According to LAK on r²SCAN geometries, an O atom (bonded to 1 In, 1 Ga and 1 Zn; 3.27 Å from the defect) at an O vacancy (charge +2; the missing O was bonded to 1 In and 3 Zn; nearest metals Zn at 1.8 Å, Zn at 2.0 Å, Zn at 2.2 Å, In at 2.4 Å and Ga at 3.5 Å) in amorphous In-Ga-Zn oxide (In:Ga:Zn = 1:1:4) (remark: such values missed their lab check; a learned potential made the glass) has a quadrupole coupling C_Q of ¹⁷O of 3.54 MHz.

At the r2SCAN level, the 36 Zn atoms in amorphous InGaZnO_x (In/Ga/Zn molar ratio 5/1/6) (melt-quench model no. 6, without defects) (remark: not checked against measurements; a learned potential made the glass) shows a mean initial-state Zn 1s binding-energy shift (of the 31 bonded to 4 O, relative to the mean of all) of 0.01 eV and a mean initial-state Zn 1s binding-energy shift (of the 5 bonded to 5 O, relative to the mean of all) of -0.06 eV.

According to HSE06 ΔSCF on r²SCAN+rVV10 geometries, a Ru atom (in O3Ru; bonded to 3 O, and to In of the surface) of reacted RuO4 (split into O3Ru (on In and P) and O (on In and P)) on bare InP(110) (coverage 0.68 per nm²) (remark: not checked against measurements; other products may be lower; less sure, as electrons probably drifted into a level that the hole pulls down; less sure for a transition metal in a compound) has a core-level Ru 3d5/2 binding-energy shift (relative to Ru bonded to 4 O in gaseous RuO4) of -9.95 eV.

According to r2SCAN, an In atom (bonded to 6 O; 2.57 Å from the defect) at interstitial H (charge -1; as a hydroxyl; nearest metals Zn at 2.5 Å, In at 2.6 Å, In at 2.6 Å, Ga at 2.6 Å and In at 2.9 Å) in amorphous InGaZnO_x (In/Ga/Zn molar ratio 3/1/1) (remark: such values missed their lab check, which had only other elements; a learned potential made the glass; metals trap two of the electrons, and in HSE06 such forms are almost never as stable as charge +1; includes a lasting rearrangement of the glass) has a quadrupole coupling C_Q of ¹¹⁵In of 140 MHz and a field-gradient asymmetry η of 0.41.

At the r²SCAN+rVV10 level, a surface Hf atom (bonded to 4 F and 4 O; 2.2 Å below the adsorbate-free surface's top heavy atom) beside intact adsorbed AsH3 on fluorinated (-111) face of monoclinic-phase HfO2 carrying 18.3 fluorine atoms per square nanometer (0.76 nm⁻² coverage) (remark: the surface is metastable, as it has a lower form; a bond of the surface opens) shows a shortest bond length Hf-F of 1.90 Å, a longest bond length Hf-F of 2.22 Å, a shortest bond length Hf-O of 2.10 Å and a longest bond length Hf-O of 2.40 Å.

According to TASK, Ga on Si's site near the interface of SiO2 on the polar faces of GaN (5.7 Å into the amorphous SiO2 from interface 2, the N face, (000-1), of GaN against SiO2, at a site bonded to 4 O) (remark: one site in one model; shallow levels aren't counted) has a stable charge with the Fermi level at the VBM of GaN of 0.00 e and a stable charge with the Fermi level at the CBM of GaN of -1 e.

At the HSE06 level, a Ti(Bi) center in BiSbTe3 [P2/m, No. 10] (ordered phase of the alloy) shows a distance from the Ti atom to its nearest neighbour, Te (charge +1) of 2.79 Å, a displacement of the Ti atom from the lattice site (charge +1) of 0.29 Å, a distance from the Ti atom to its nearest neighbour, Te (charge 0) of 2.86 Å, a displacement of the Ti atom from the lattice site (charge 0) of 0.25 Å, a distance from the Ti atom to its nearest neighbour, Te (charge -1) of 2.90 Å and a displacement of the Ti atom from the lattice site (charge -1) of 0.18 Å.

According to r²SCAN + harmonic transition-state theory, diffusion of interstitial Cl in Nb (niobium) [Im-3m, No. 229] (remark: not checked against measurements) has a log10 of the diffusivity in m²/s (100 °C) of -21.0, a log10 of the diffusivity in m²/s (400 °C) of -14.7, a log10 of the diffusivity in m²/s (800 °C) of -11.7, an activation energy of diffusion (Arrhenius slope at 400 °C) of 1.05 eV and a log10 of the diffusion prefactor D0 in m²/s (400 °C) of -6.8.

According to HSE06, a Re(Ti) center in rutile titanium dioxide (net spin moment: 3 μB for charge 0, 4 μB for charge -1) (remark: the spin is unsure; depends on the cell's size; from an extrapolated curve; such values missed their lab check) has a relaxation energy (charge -1, from the geometry of charge 0) of 0.76 eV and a Huang Rhys factor (charge -1, from the geometry of charge 0) of 16.

At the HSE06 on r²SCAN+rVV10 geometries level, polar orthorhombic (Pca21) Hf0.25Zr0.75O2 with Mg on 6.25% of the cation sites and compensating vacancies on 3.12% of the O sites (zero stress, single Zr23Hf7Mg2O62 SQS, homogeneous polarization switching via Pbcm, O ions crossing the cation planes) shows a computed band gap (at the transition state) of 4.91 eV.

At the PBEsol on r²SCAN geometries level, Be on Ti's site in Ti2AlN [P63/mmc] (remark: not checked against measurements) shows a solution energy (against bulk Be and bulk Ti) of 2.69 eV.

According to HISS, the Ti(Si)–C(Si) complex in beta-silicon nitride (total magnetic moment 1 μB for q = -1 and 0 μB for q = -2, metastable configuration at q = -1) (remark: the spin is unsure; a lower electronic state was found; the carrier changes its orbital on the way; one vibration describes it poorly; from an extrapolated curve; such barriers missed their lab check, and real ones can be far lower) has a classical capture barrier from the configuration-coordinate curves (electron capture at charge -1) of 0.62 eV and a classical capture barrier from the configuration-coordinate curves (hole capture at charge -2) of 2.28 eV.

According to r²SCAN+rVV10 on rev-vdW-DF2 geometries, an ordered monolayer of the phosphonic acid C18H39O3P (R-PO(OH)2 → RPO3H* + H*, R = octadecyl, H* on a surface anion) on bare rutile GeO2(110) (molecular coverage 4.2 nm⁻², 3 per periodic cell) (remark: not checked against measurements; sensitive to the slab's thickness; not every molecule is bonded to the surface; protons moved, so the layer isn't quite the equation's product) has a reaction energy per molecule (from the uncoated surface and the gas, negative if favourable) of -4.18 eV.

According to r2SCAN, a Zn atom (bonded to 4 O; 2.42 Å from the defect) at an O vacancy holding two H (charge +2; as one H on metal and a hydroxyl; the missing O was bonded to 1 Ga and 3 Zn; nearest metals Zn at 1.7 Å, Zn at 2.0 Å, Zn at 2.9 Å, Ga at 3.0 Å and Zn at 3.1 Å) in amorphous ternary oxide containing gallium and zinc in a mole ratio of 1 to 2 (remark: such values missed their lab check; a learned potential made the glass; includes a lasting rearrangement of the glass) has a quadrupole coupling C_Q of ⁶⁷Zn of 39.2 MHz and a field-gradient asymmetry η of 0.29.

At the r2SCAN level, N_O near the a-SiO2/a-InGaZnO4 interface (z = 1.3 Å into amorphous SiO2, with z = 0 at interface 1) (remark: one site in one model; one charge is only metastable; the same calculation in HSE06 missed its lab check) shows a transition level above valence band of amorphous InGaZnO4 (+1/0) of -0.08 eV.

According to PBEsol, Mg at the coincidence interface of Mo(110) with N-terminated TiN(111) (one solute atom per 0.98 nm², matched at 14:13 surface cells, rotated by 0.8°, TiN strained by 0.2% and -2.7%) (remark: the same calculation in r2SCAN missed its lab check; an idealized interface, with no sites tried inside the TiN; the fracture surfaces are metastable) has a Rice-Wang change in the work of separation per solute atom (negative if embrittling) (solute on the TiN fracture surface) of -3.14 eV.

At the PBEsol ΔSCF on r²SCAN+rVV10 geometries level, a Si atom (in H2ISi; bonded to 2 H and I, and to N of the surface) of reacted SiH2I2 (split into H2ISi (on Al and N) and I (on Al)) on bare AlN(10-10) surface (1.08 nm⁻² coverage) (remark: its lab check passed, but had no case like this; other products may be lower) shows a core-level Si 2p3/2 binding energy (from the vacuum level of the adsorbate-free surface, calibrated to one measured line) of 106.30 eV.

According to harmonic transition-state theory on r²SCAN+rVV10//rev-vdW-DF2, O2(ad) → 2 O(ad) on the Me-amd-precovered Ir(111) surface, 2.5 Me-amd per nm² (1.61 nm² cell, Me-amd: N,N'-dimethylacetamidinate) (remark: the same calculation in rev-vdW-DF2 missed its lab check on clean surfaces' barriers; any barrier to entering the layer is left out) has a log10 of the reaction probability per collision from the gas (300 °C, if the layer doesn't block it) of 0.0.

At the DD-r²SCAN level, a C(Al) center in corundum (alumina) (net spin moment: 1 μB for charge 0, 0 μB for charge -1) (remark: it has rearranged away from the named sites; such values missed their lab check) shows an emission width at 0 K (electron capture at charge 0) of 0.82 eV and an emission width at 0 K (hole capture at charge -1) of 0.98 eV.

According to HSE06, interstitial H near the interface of HfO2/SiO2 on Si0.75Ge0.25(001) strained to Si (0.3 Å into the amorphous SiO2 from interface 4, the lower (001) face of Si0.75Ge0.25 against SiO2, bonded to 1 O at charge +1, bonded to 1 Si at charge -1) (remark: one site in one model; shallow levels aren't counted; its depth differs with its charge) has a stable charge with the Fermi level at the VBM of Si0.75Ge0.25 of 1 e and a stable charge with the Fermi level at the CBM of Si0.75Ge0.25 of -1 e.

According to RPBE//rev-vdW-DF2, CH3CH2OH on the methylcyclopentadienyl-modified Rh(111) slab (initial MeCp surface density 1.9 per nm²) (supercell area of 1.57 nm²) (remark: the same calculation in rev-vdW-DF2 missed its lab check on clean surfaces) has an adsorption energy (negative if bound) of 0.30 eV.

According to r²SCAN+rVV10 on rev-vdW-DF2 geometries, an ordered monolayer of the carboxylic acid C9H18O2 (R-COOH → RCOO* + ½ H2, R = octyl) on clean Pd(111) (molecular coverage 4.36 nm⁻², 2 per periodic cell) (remark: this kind of calculation missed its lab check; r2SCAN+rVV10's magnetism here may be an artefact; such changes were mostly too negative) has a change in work function on coating of -1.12 eV.

At the LAK ΔSCF on r²SCAN geometries level, the nearest metal to an H on metal at interstitial H (charge -1) in amorphous ternary oxide containing gallium and zinc in a mole ratio of 2 to 1 (remark: not checked against measurements; a learned potential made the glass; some sites include a lasting rearrangement of the glass; most sites probably have a lower form) shows a scatter (1σ) of the core-level Ga 2p binding-energy shift (over 24 sites where that is Ga) of 0.35 eV and a scatter (1σ) of the core-level Zn 2p binding-energy shift (over 8 sites where that is Zn) of 0.38 eV.

According to r2SCAN, a Zn atom (bonded to 4 O; 3.10 Å from the defect) at an O vacancy with two H 2.7 and 4.2 Å away (charge +2; as one H on metal and a hydroxyl; the missing O was bonded to 3 Ga; the metals nearest to the vacant site are Ga at 2.0 Å, Ga at 2.1 Å, Ga at 2.4 Å, Ga at 2.8 Å and Ga at 3.4 Å) in amorphous ternary oxide containing gallium and zinc in a mole ratio of 5 to 1 (remark: such values missed their lab check; a learned potential made the glass) has a quadrupole coupling C_Q of ⁶⁷Zn of -12.2 MHz and a field-gradient asymmetry η of 0.50.

At the r2SCAN level, Si3Ge (P-4m2) with Zn on 2.08% of the Si sites (7.5×10²⁰ cm⁻³) (ordered alloy, periodic array of neutral dopants, site beside 2 Si and 2 Ge, at the undoped r2SCAN lattice, site symmetry mm2, no spin-orbit coupling) (remark: the same calculation in HSE06 missed its lab check; another form is close in energy, and other methods may prefer it; the mass is rough, as the band is strongly mixed) shows an optical effective mass of the holes of 0.420 m_e and a unscreened plasma energy of 2.23 eV.

At the rev-vdW-DF2 level, the reaction Mo((CH3)3CN)2(N(CH3)2)2* → Mo((CH3)3CN)2(CH3NCH2)(N(CH3)2)* + H* on Mo(110) precovered with 24.0 B per nm² (1.75 nm² cell) (remark: this method puts whole depositions too far uphill; the search may have missed a lower arrangement of the layer; the products may have a lower form, or attract) shows a reaction energy (each species adsorbed separately) of -0.06 eV.

At the collision-limit rate theory on CCSD(T)//ωB97X-D3(BJ) level, gas-phase ligand exchange between TiH3F and AlH3 to form TiH4 and AlH2F (remark: not checked against measurements; no saddle was found, and the real rate may be far lower; the pair may be trapped as a complex) shows a log10 of an upper bound on the rate constant in cm³ molecule⁻¹ s⁻¹ (100 °C, high-pressure limit) of -17.2, a log10 of an upper bound on the rate constant in cm³ molecule⁻¹ s⁻¹ (200 °C, high-pressure limit) of -15.5, a log10 of an upper bound on the rate constant in cm³ molecule⁻¹ s⁻¹ (300 °C, high-pressure limit) of -14.3 and a log10 of an upper bound on the rate constant in cm³ molecule⁻¹ s⁻¹ (400 °C, high-pressure limit) of -13.5.

At the PBE0-D3(BJ)/SMD//B3LYP-D4 level, the aqueous-phase cleavage of the SiH2-Si backbond by HF on an edge of the H-capped Si10 cage model of Si(100) (associative pathway, 3 additional explicit waters, etchant concentration 1 mol/L) (remark: this method missed its lab check) shows a Gibbs energy of the reactant complex relative to the separated reactants (25 °C) of 25.0 kJ/mol, a Gibbs energy of the first intermediate relative to the separated reactants (adduct, 25 °C) of 75.9 kJ/mol, a Gibbs energy of the second intermediate relative to the separated reactants (with the bond broken and a new group on the center, 25 °C) of 96.0 kJ/mol and a Gibbs energy of the product complex relative to the separated reactants (25 °C) of 0.8 kJ/mol.

According to transition-state theory on r²SCAN+rVV10, the reaction O-SiH2(SiH3)* + H2O → O-SiH2(OH)* + SiH4 (co-reactant's ligand exchange; following O-H* + Si3H8 → O-SiH2(SiH3)* + SiH4; the grafted Si is bonded to one O of the surface) on α-cristobalite SiO2(101) slab with 4.9 single Si–OH groups per square nanometer of surface (cell area 1.63 nm²) (remark: this method missed its lab check on barriers) has a log10 of the rate of crossing the barrier in s⁻¹ (from the gas at 1 Torr, per free site, 100 °C) of -9.5, a log10 of the rate of crossing the barrier in s⁻¹ (from the gas at 1 Torr, per free site, 200 °C) of -7.3, a log10 of the rate of crossing the barrier in s⁻¹ (from the gas at 1 Torr, per free site, 300 °C) of -5.9, a log10 of the rate of crossing the barrier in s⁻¹ (from the gas at 1 Torr, per free site, 400 °C) of -4.9, a log10 of the rate constant of crossing the barrier in s⁻¹ (from the adsorbed state, 100 °C) of -7.8 and a log10 of the rate constant of crossing the barrier in s⁻¹ (from the adsorbed state, 200 °C) of -3.8.

At the HISS level, threefold-coordinated Si atom bonded to two Si and one O, close to the HfO2/Si(001) interface (0.6 Å into the Si from interface 2, the lower (001) face of Si against HfO2, total charge 0, reaction: among the atoms of Si-F + H2O, a step that breaks Si-F, Hf-O, O-Hf, Hf-O and O-H and forms Si-O, O-Hf, O-H, Hf-F and Hf-O) (remark: one path at one site in one model; an end point may not be fully relaxed; the path dips below its end; the products have a lower arrangement; not checked against measurements) shows a reaction energy (final less initial state) of 1.35 eV.

At the ωB97X-D3(BJ) level, the prereactive complex in the gas-phase abstraction reaction of Ti(CH3)Cl3 with CH3 forming Ti(CH2)Cl3 and CH4 (doublet spin state) shows a C-H distance (bond that the reaction breaks) of 1.10 Å, a C-H Mayer bond order (bond that the reaction breaks) of 0.91, a C-H distance (bond that the reaction forms) of 2.79 Å and a C-H Mayer bond order (bond that the reaction forms) of 0.00.

According to rev-vdW-DF2, chd adsorbed on Si/Ti-terminated Ti5Si3(0001) (chd: 1,3-cyclohexadiene) (remark: this method missed its lab check; the program warned about an electronic state) has an adsorption energy (negative if bound) of -2.56 eV and a formation energy (against CH4(g) and H2(g)) of 3.99 eV.